First-principles data

## MgSn₂CdTe₄ (P2/m)
DFT (PBEsol) results
E_form: -0.39 eV/atom

## Co₃Ga (Pm3̄m), biaxially strained by -1% in the (001) plane
r2SCAN meta-GGA results
magnetic moment per atom: 1.13 μ_B/atom